According to vdW-DF2, Sc8Ni6InSn in P2/m (remark: doubtful: it includes the strain energy of another functional's geometry) has an energy of mixing from Sc4Ni3In and Sc4Ni3Sn in the R-3m structure of -1.509 meV/atom.